DFT results

crystal; system; functional; remark; result
the gas-phase ligand exchange Cu(Me-amd) + SiH3N(CH3)2 → Cu(N(CH3)2) + SiH3N(C(CH3)(NCH3))(CH3); Me-amd: N,N'-dimethylacetamidinate; PW6B95-D3(BJ)//ωB97X-D3(BJ); not checked against measurements; TS enthalpy at 298 K relative to separated reactants (singlet pathway, step 1 of 2) -77.6 kJ mol⁻¹
Ti at the Σ9 (221)[1-10] symmetric tilt grain boundary in fcc Cu; substituting for Cu, 2.61 solute atoms per nm²; r2SCAN + Landauer transport; "this method missed its lab check on pure metals' clean boundaries; may not be converged"; "increase in resistance-area product over the clean boundary 0.331 fΩ m²; RA 0.581 fΩ m²; average probability of electron reflection 39.9 %; Landauer conductance divided by cross-sectional area 0.6861 ×10¹⁵ S/m²"
P21/c monoclinic phase of ZrO₂ with Pb dopants at 3.12% of cation sites and charge-neutralizing O vacancies at 1.56% of sites; zero stress, one Zr₃₁PbO₆₃ special quasirandom structure (SQS); HSE06; not checked against measurements; "short lattice constant of the pseudocubic cell 5.147 Å; intermediate pseudo-cubic cell parameter 5.221 Å; maximum pseudocubic lattice parameter 5.325 Å"
single Zr atom on free-standing ML 1H-TaS₂ with one empty S column; where the atom settles on the sheet; rev-vdW-DF2; the same calculation in r2SCAN+rVV10 missed its lab check; normal distance to the central plane of the 2D layer 2.24 Å
interstitial Cl in amorphous In-Ga-Zn oxide (In:Ga:Zn = 2:1:2); mean over sites, Fermi level at the conduction band minimum, against ½Cl2; r²SCAN; "a learned potential made the glass; not checked against measurements"; defect formation energy, q = -1 -0.75 eV
amorphous HfO₂ with a surface OH density of 6.7 nm⁻²; "C atom (bonded to N and 2 C; one of 2 alike) of intact adsorbed benzotriazole, surface coverage 0.84 nm⁻²"; r2SCAN+rVV10; one small patch, and a learned potential made the glass; "bond distance R(C–N) 1.37 Å; minimum bond distance r_min(C–C) 1.40 Å; d_max(C–C) 1.41 Å; Δz above the uppermost heavy atom of the adsorbate-free surface -0.8 Å"
gaseous In(N(CH3)2)Cl2; -; ωB97X-D3(BJ); -; permanent dipole moment 2.94 D
homogeneous gas reaction in which HfI₄ and AlCl₃ swap ligands to yield HfClI₃ and AlCl₂I; -; collision-limit rate theory on PW6B95-D3(BJ)//ωB97X-D3(BJ); "not checked against measurements; no saddle was found, and the real rate may be far lower"; "decadic logarithm of an upper limit on the reaction rate constant in cm³ per molecule per second at 100 °C in the high-pressure limit -9.7; decadic logarithm of an upper limit on the reaction rate constant in cm³ per molecule per second at 200 °C in the high-pressure limit -9.6; decadic logarithm of an upper limit on the reaction rate constant in cm³ per molecule per second at 300 °C in the high-pressure limit -9.6; decadic logarithm of an upper limit on the reaction rate constant in cm³ per molecule per second at 400 °C in the high-pressure limit -9.6"